Calculated properties

[r2SCAN-D4/SMD//B3LYP-D4] the aqueous cleavage of the Si-Si bond of Si(OH)3-SiF3 (a cluster model of silicon) by water, 3 further explicit waters, in pure water, associative path (remark: this method missed its lab check): free energy of the pre-reaction complex with respect to the isolated reactants at 25 °C = -2.2 kJ/mol, G_rel of the 1st TS (forming Si–O bond, 25 °C, zero at separated reactants) = 32.9 kJ/mol, Gibbs free energy at 25 °C of adduct intermediate Int1 referenced to the infinitely separated reactants = 29.8 kJ/mol, G_rel(TS2) for Si-Si scission and H transfer (T = 25 °C, isolated reactants = 0) = 58.4 kJ/mol, G_rel of intermediate 2 after bond scission and attachment of a new group to the center (25 °C, reference: separated reactants) = 19.1 kJ/mol, relative Gibbs energy of the third transition state (hydrogen transfer, 25 °C, separated reactants = 0) = 7.3 kJ/mol
[r2SCAN-D4//ωB97X-D3(BJ)] gas-phase dissociative ionization e⁻ + PMe2(OiPr) → PMe(OiPr)⁺ + CH3 + 2 e⁻ (remark: not checked against measurements): 0 K thermochemical limit for the reaction = 9.72 eV
[LDA] TiO2 (anatase, 16 f.u.) with Lu on 1 of the Ti sites and F on 1 of the O sites, lowest arrangement found in the search, no applied stress, Pmm2, undistorted-anatase axes a ≤ b, single domain at 0 K, clamped lattice (remark: the same calculation in r2SCAN+rVV10 missed its lab check; functionals disagree on whether it's polar; the cell is polar, so this may be a frozen ferroelectric's response): Tr(ε_static)/3 = 54.6, a-axis static dielectric constant = 46.4, static dielectric constant along b = 92.4, static dielectric tensor component εcc = 25.1
[r2SCAN] amorphous In-Ga oxide (In:Ga = 3:1), 13 O atoms (those within 4 Å of the defect) at an O vacancy holding one H (charge +1; as H on metal; the missing O was bonded to 3 In and 1 Ga; nearest metals Ga at 1.8 Å, In at 2.2 Å, In at 2.3 Å, In at 2.8 Å and Ga at 3.4 Å) (remark: not checked against measurements; a learned potential made the glass; without the cell's charged background, about 0.2 eV higher per unit of positive charge): mean O 1s binding energy shift in the initial-state approximation, relative to the same atoms without the defect = 0.13 eV
[HSE06] ordered Hf0.5Zr0.5O2 (Pc), La_Zr-Sr_Hf, alloy with ordered site occupancies, energetically preferred defect structure taken separately for each charge (remark: the pair may not be bound; not checked against measurements): Ω_rel for q = -3 with EF at the valence-band maximum = 30.1 Å^3, ΔV_rel (q = -3, EF = EC) = 24.8 Å^3, dΔE_f/dε for (001) in-plane biaxial strain (positive in tension), q = -3, εF = 0 at the VBM = -500 meV/%, dE_f/dε (uniaxial stress ∥ [100], tensile ε > 0, q = -3, EF = E_VBM) = -83 meV/%
[transition-state theory on rev-vdW-DF2//r2SCAN+rVV10] AlN(10-10) terminated by Al–NH2 and N–H groups (one per surface Al and N, respectively), reaction N-AlMe(OiPr)* + NH2 → N-Al(OiPr)(CH2)* + NH3 (hydrogen abstraction by a radical; following N-H* + AlMe2(OiPr) → N-AlMe(OiPr)* + CH4; the grafted Al is bonded to one N and one NH2 of the surface), periodic cell with a 0.93 nm² cross section (remark: not checked against measurements): log_10 k(100 °C) for barrier crossing by the adsorbed reactant (k in s⁻¹) = 11.1, log_10 k(200 °C) for barrier crossing by the adsorbed reactant (k in s⁻¹) = 11.6, log_10 k(300 °C) for barrier crossing by the adsorbed reactant (k in s⁻¹) = 11.9, log_10 k(400 °C) for barrier crossing by the adsorbed reactant (k in s⁻¹) = 12.1
[rev-vdW-DF2] the reaction cyclo[C(CH)CCHCHCH]* → cyclo[CCCHCHCH]* + CH* on Si-terminated ZrSi2(021) (axes c < a < b) (remark: a much lower path may exist): TS bond distance of the cleaving C–C bond = 2.01 angstrom, magnitude of the imaginary vibrational wavenumber at the saddle point, slab kept rigid = 279 cm^-1, net Bader charge of the adsorbate at the transition state = -2.64 e, ZPVE correction to the forward barrier height = -0.11 eV
[transition-state theory with Eckart tunneling on ωB97M-V//ωB97X-D3(BJ)] the gas-phase ligand exchange SiH3OCH3 + AlH3 → SiH4 + AlH2(CH3O) (remark: not checked against measurements; overstated, as the saddle lies below the reactants): log₁₀[k∞(100 °C)/(cm³ molec⁻¹ s⁻¹)] = -9.3, log₁₀[k∞(200 °C)/(cm³ molec⁻¹ s⁻¹)] = -9.6, log₁₀[k∞(300 °C)/(cm³ molec⁻¹ s⁻¹)] = -10.0, log₁₀[k∞(400 °C)/(cm³ molec⁻¹ s⁻¹)] = -10.5
[ωB97M(2) with measured sublimation enthalpies and rev-vdW-DF2's formation energy of the solid] reaction Co(acac)2(g) + 2 SiH4(g) → CoSi2(s) + 6/5 CH2CCCCH2(g) + 4 CO(g) + 43/5 H2(g), acac: acetylacetonate (remark: the same calculation in ωB97M-V missed its lab check): reaction enthalpy at 298 K = 7.47 eV
[DD-r2SCAN] ZnGaInO4 (P2/m), N_O-Zn_Ga, cation-ordered structure, O site coordinated by 2 Ga + 2 Zn, average distance 1.99 Å, total magnetic moment 2 μB for q = 0 and 1 μB for q = -1, metastable configuration for q = -1 (remark: one charge is never the lowest (negative U); the pair isn't bound at some charges; such values missed their lab check): luminescence band width at 0 K for capture of an electron by the defect with charge 0 = 0.49 eV, luminescence band width at 0 K for capture of a hole by the defect with charge -1 = 0.43 eV
[optB88-vdW//rev-vdW-DF2] elementary step CH3N(CH3)CH2CH(O)N(CH3)CH3* + * → CH3N(CH3)CH(O)CHN(CH3)CH3* + H* on Co(0001) (remark: not checked against measurements): reaction energy at infinite separation of the adsorbed species = 0.30 eV
[LAK with a full core hole on r2SCAN geometries] amorphous Ga-Zn mixed oxide with a molar Ga-to-Zn ratio of 1:2, O atom (neighbours Ga at 1.83 Å (which has 4 O), Zn at 1.90 Å (3 O), Zn at 2.01 Å (4 O); 2.82 Å from the defect) at an O vacancy (charge 0; the missing O was bonded to 1 Ga and 3 Zn; nearest metals Zn at 1.5 Å, Ga at 1.7 Å, Zn at 2.0 Å, Zn at 3.1 Å and Zn at 3.2 Å) (remark: such values missed their lab check; a learned potential made the glass): defect-induced shift of the same atom's O K-edge onset = -1.06 eV, ΔE_centroid (O K-edge XAS, relative to the same atom without the defect) = -0.02 eV
[LAK ΔSCF on r2SCAN geometries] amorphous Ga-Zn mixed oxide with a molar Ga-to-Zn ratio of 5:1, nearest metal to an H on metal at interstitial H (charge -1) (remark: not checked against measurements; a learned potential made the glass; without the cell's charged background, about 0.2 eV higher per unit of positive charge; some sites include a lasting rearrangement of the glass; most sites probably have a lower form): Zn 2p BE shift vs. the defect-free film's Zn mean (lowest of 6 Zn sites) = -0.36 eV, ΔBE(Zn 2p) relative to the Zn mean in the defect-free film (max of 6 Zn sites) = 0.63 eV
[PBE0-D3(BJ)//ωB97X-D3(BJ)] reactant complex of the gas-phase abstraction Ni(tmeda)Cl2 + NH2 → Ni(CH3N(CH2)CH2CH2N(CH3)CH3)Cl2 + NH3, doublet; tmeda: tetramethylethylenediamine (remark: not checked against measurements; spin-contaminated): H_rel (298 K, separated reactants as zero) = -75.3 kJ/mol
[ωB97X-D3(BJ)] metathesis reaction RuF5 + Zn(C2H5)2 → Ru(C2H5)F4 + Zn(C2H5)F in the gas phase: entropy of reaction at 298 K and 1 bar = 10.4 J/(mol K)
[harmonic transition-state theory on RPBE//rev-vdW-DF2] the reaction SiBrCH3* → SiCH3* + Br* on W(110) (remark: no saddle, as the path falls straight to the products): log₁₀ of the forward rate constant kf (s⁻¹) at 200 °C = 12.6, log₁₀ of the forward rate constant kf (s⁻¹) at 300 °C = 12.7, log₁₀ of the forward rate constant kf (s⁻¹) at 400 °C = 12.8, log10 of the reverse rate coefficient in s⁻¹ per surface site at 300 °C, for unit coverages of the reacting species = -24.1
[r2SCAN] NiSi2 (Fm-3m), point defect Fe_Si: Bader charge on Fe = 0.42 e, magnetic moment on the Fe atom = 2.69 Bohr magnetons, relaxation volume = -3.8 Å^3, nearest Fe–Ni separation = 2.47 angstrom, nearest Fe–Si separation = 2.59 angstrom
[r2SCAN ΔSCF on r2SCAN+rVV10 geometries] Ir(111), with a quarter layer of O in fcc hollows (2×2), Co atom (in C3CoNO4; bonded to N, 2 C and O, and to Ir of the surface) of reacted Co(CO)3(NO) (split into C2CoNO3 (on Ir) and CO (on Ir and O)), coverage 0.98 per nm² (remark: its lab check passed, but had no case like this; its calibration, in a metal, may not carry over; other products may be lower; less sure for a transition metal in a compound): Co 2p3/2 BE (vs. EF, one-point calibration to experiment) = 778.95 eV
[HSE06 + one-dimensional multiphonon theory] m-ZrO2, point defect Cd_Zr, net magnetization 2 μB (q = +2), 1 μB (q = +1) (remark: the same atoms are lower as another defect; the carrier changes its orbital on the way; the host also self-traps holes; from an extrapolated curve; such values missed their lab check badly, and real capture can be far faster): direct nonradiative multiphonon hole capture cross section at T = 300 K, initial charge state +1 = 3.4e-19 cm², direct nonradiative multiphonon hole capture cross section at T = 150 K, initial charge state +1 = 7.1e-21 cm², direct nonradiative multiphonon hole capture cross section at T = 450 K, initial charge state +1 = 2.2e-18 cm², hole capture coefficient Cp at 300 K by direct multiphonon capture, initial charge state +1 = 2.2e-12 cm³/s, activation energy of the hole capture cross section near 300 K for charge state +1 = 0.13 eV
[HSE06] β-Ga2O3 (C2/m), Ca_Ga-V_Ga, charge -1, spin 1/2, on the Ga site with 4 O at a mean 1.84 Å and the Ga site with 6 O at a mean 2.00 Å, about C1 symmetry, nucleus: Ga with 4 O at 1.80 to 1.97 Å, 2.71 Å from the atom with the most spin (remark: the isotropic part lacks core polarization): isotropic hf interaction constant a of ⁶⁹Ga = -43.5 MHz, anisotropic part (A∥ − a_iso)/2 of the ⁶⁹Ga hyperfine interaction = -1.58 MHz
[DD-RSH-CAM] ordered Mg0.5Zn0.5Se (P-4m2), point defect Mn_Zn, chemically ordered alloy (remark: this charge state isn't settled): dNN(Mn–Se) at q = +1 = 2.54 angstrom, displacement of Mn from the lattice site in charge state +1 = 0.02 angstrom, dNN(Mn–Se) at q = 0 = 2.56 angstrom, displacement of Mn from the lattice site in charge state 0 = 0.00 angstrom
[rev-vdW-DF2] Al(CH3CH(CH2)CH3)3 adsorbed on Al/Sc-terminated Al3Sc(111) precovered with 6.9 Cl per nm², 2.03 nm² cell: intramolecular Al–C bond length of the adsorbed species = 2.00 angstrom, length of the longest C-C bond within the adsorbed species = 1.54 angstrom
[PBEsol] Ti3Al (P63/mmc), randomly placed Al vacancies, 6.2 per 100 lattice sites, or 25% of the Al sites (remark: the lattice partly rebuilt itself on relaxing; a cell changed shape, which a film might not allow; not fully relaxed): density of states at the Fermi level = 1.2 states/(eV atom)
[harmonic transition-state theory on optB88-vdW//rev-vdW-DF2] reaction SiH2Cl2* → SiH2Cl* + Cl* on Ru/Si-terminated CsCl-type RuSi(110) with 16.5 Ru per nm² preadsorbed, simulation cell of 0.97 nm² in the surface plane (remark: the same calculation in rev-vdW-DF2 missed its lab check on clean surfaces' barriers; the surface itself rearranges; the program warned about an electronic state; an adsorbed state may be short-lived; a lower path, on which other bonds change too, may exist; the path may rise further; only an estimate, as no saddle converged): log10 of the reverse rate coefficient in s⁻¹ per surface site at 300 °C, for unit coverages of the reacting species = -9.4
[DD-PBE0 on r2SCAN geometries] single Ni interstitial in H-free a-SiOC containing 9% C, 0 charge state, average over supercells (remark: not checked against measurements; the glass is a bond-switching model; an electronic state is unsure): overall barrier to travel 10 Å from the most stable position = 2.40 eV
[r2SCAN] SiC (P6_3mc), O interstitial at the Si-core 90° basal Shockley partial dislocation, 4H polytype, Burgers vector 1/3⟨1-100⟩, line along ⟨11-20⟩, glide plane (0001), core structure: glide set, with the double-period reconstruction, one defect per 12.3 Å of line: shortest interatomic distance from O in the bulk crystal (charge state 0) = 1.41 angstrom, Löwdin charge of O in the bulk, charge state 0 = -0.57 e, bulk defect relaxation volume (q = 0) = 10.0 Å^3
[r2SCAN] C in place of Si close to the boundary between the SiO2 film and the 4H-SiC(11-20) substrate, 2.3 Å into the 4H-SiC from interface 1 (remark: one site in one model; shallow levels aren't counted): equilibrium defect charge for any Fermi-level position in the band gap of 4H-SiC = 0.00 e
[HSE06-D3(BJ)//r2SCAN+rVV10 with a CCSD(T) cluster correction] a-SiO2 with F at an areal density of 4.1 × 10¹⁴ cm⁻², etch step (*O)SiF3 + HF(g) + NH3(g) → *OH + NH3(g) + SiF4(g) (HF breaking the last Si-O back bond, with NH3 as the proton's relay; once the site has reacted with 2 HF), reaction site: Si, initial bonds to F: 1.56, 1.57 and 1.57 Å, to O: 1.60 Å, bond broken: 1.60 Å, cell area: 1.45 nm² (remark: not checked against measurements; one patch of a glass that a learned potential made; one site of one small amorphous model; the surface is metastable, as it has a lower form): ΔE (separated reactants → separated products) = 0.01 eV, adsorbed product complex energy with respect to the isolated reactants = -0.66 eV, total desorption energy of the two gaseous products = 0.67 eV
[HSE06 ΔSCF on r2SCAN+rVV10 geometries] bare (0001) face of beta-Si3N4, surface Si atom (bonded to 3 N, and to O of the adsorbate; 0.2 Å below the adsorbate-free surface's top heavy atom) beside intact adsorbed N2O, areal coverage of 0.67 per square nanometer (remark: its lab check passed, but had no case like this; the surface is metastable, as it has a lower form): EB(Si 2p3/2) (adsorbate-free surface E_vac = 0, calibrated to one experimental line) = 108.27 eV, silicon 2p3/2 core-electron binding energy shift (ΔCEBE) from the same level in the substrate = 1.45 eV
[r2SCAN ΔSCF on r2SCAN+rVV10 geometries] bare GaN(10-10), surface Ga atom (bonded to 3 N, and to F of the adsorbate; 0.1 Å below the adsorbate-free surface's top heavy atom; Ga-N 1.89 to 1.94 Å, Ga-adsorbate F 1.92 Å) beside intact adsorbed SiF4, coverage 1.01 per nm² (remark: its lab check passed, but had no case like this; partly dissociated, with a bond stretched by over 18%; its calibration, in a metal, may not carry over): EB(Ga 2p3/2) (adsorbate-free surface E_vac = 0, calibrated to one experimental line) = 1122.69 eV
[RPBE//rev-vdW-DF2] *SiF2I2 → *SiF2I + *I on Mo5Si3(110) (Si-terminated) (remark: not checked against measurements): reaction energy at infinite separation of the adsorbed species = -1.63 eV
[r2SCAN ΔSCF on r2SCAN+rVV10 geometries] amorphous HfO2 with 6.7 F per nm², surface Hf atom (bonded to 5 O and F, and to F of the adsorbate; 3.2 Å below the adsorbate-free surface's top heavy atom) beside reacted ClF3 (split into ClF2 (on Hf) and F (on Hf)), coverage 0.84 per nm² (remark: its lab check passed, but had no case like this; one small patch, and a learned potential made the glass; the surface is metastable, as it has a lower form; its calibration, in a metal, may not carry over; other products may be lower; less sure for a transition metal in a compound): EB(Hf 4f7/2) (adsorbate-free surface E_vac = 0, calibrated to one experimental line) = 22.50 eV